{"formula": "Ca1.8Ba0.2CuO3", "sg": "Immm", "case": "random substitutional alloy", "xc": "r²SCAN", "ΔEf [eV/atom]": -2.37}